Computed values

Within r²SCAN, K2AgSbS4 (No. 70) is found to have a harmonic mean of the directional hole effective masses of 1.583 m_0.

smithsonite (ZnCO3) (No. 167) ((10-10) in-plane biaxial strain of -3%) was studied in GGA-PBEsol, where its harmonic mean of the directional hole effective masses equals 1.520 m_0, its ΔE vs. the undeformed cell equals 13.38 meV per atom and its mean in-plane normal stress in the tension-positive convention equals -7.271 GPa.

Within GGA-PBE, ordered Cd0.8Zn0.2Te (No. 44) ((001) in-plane biaxial strain of -4.5%) is found to have a harmonic mean of the directional hole effective masses of 0.140 m_0, a ΔE vs. the undeformed cell of 19.90 meV per atom and a mean in-plane normal stress in the tension-positive convention of -2.116 GPa.

Ga4NP3 (No. 115) (sheared by +4.5% between the [100] and [001] axes) was studied in r²SCAN, where its harmonic mean of the directional hole effective masses equals 0.236 m_0, its ΔE vs. the undeformed cell equals 8.905 meV per atom and its stress in shear equals 3.578 GPa.

Within LDA, Cs3TaO8 (No. 121) ((110) biaxial strain, ε_∥ = +3%, ε_⊥ = 0) (remark: doubtful) is found to have a harmonic mean of the directional hole effective masses of 4.067 m_0.

Within mBJ, ZrI4 (P-43m) (remark: doubtful) is found to have a harmonic mean of the directional hole effective masses of 1.526 m_0.

NaLiY2Te4 (No. 8) was studied in mBJ, where its harmonic mean of the directional hole effective masses equals 0.385 m_0.

Within GGA-PBE, NaAgS (No. 139) is found to have a harmonic mean of the directional hole effective masses of 1.159 m_0, a shear modulus (VRH average) of 5.12 GPa, a Young's modulus E in the Hill approximation of 14.25 GPa, a second-order elastic constant C11 of 29.81 GPa and a second-order elastic constant C12 of 26.03 GPa.

Within vdW-DF2, ordered Al0.5In0.5N (No. 8) ((001) biaxial strain, ε_∥ = +1.5%, ε_⊥ = 0) is found to have a harmonic mean of the directional hole effective masses of 0.423 m_0.

Within r2SCAN+rVV10, In2Ga2AlP5 (No. 160) ((0001) in-plane biaxial strain of -1.2%) is found to have a harmonic mean of the directional hole effective masses of 0.293 m_0.

Within GGA-PBEsol, Pb2InNbO6 (No. 123) is found to have a harmonic mean of the directional hole effective masses of 0.647 m_0.

ordered Sn0.375Si0.625 (No. 15) (uniaxial [100] strain of -3.6%, laterally clamped) was studied in LDA (remark: doubtful: the gap is so narrow that the bands may be inverted), where its harmonic mean of the directional hole effective masses equals 0.174 m_0.

Within GGA-PBE, In2GaAlS6 (No. 187) is found to have a harmonic mean of the directional hole effective masses of 0.831 m_0.

Within r²SCAN, a sheet of InBr is found to have a harmonic mean of the directional hole effective masses of 0.730 m_0 and a mean 2D Young's modulus of 11.08 N/m.

Within GGA-PBEsol, La4Y2O9 (C2/m) (-2.25% biaxial strain in the (001) plane, other dimensions held) is found to have a harmonic mean of the directional hole effective masses of 1.516 m_0, a ΔE vs. the undeformed cell of 16.52 meV per atom and a mean in-plane normal stress in the tension-positive convention of -7.879 GPa.

Within GFN1-xTB (tight binding), B2NP (No. 38) (remark: doubtful) is found to have a harmonic mean of the directional hole effective masses of 0.547 m_0.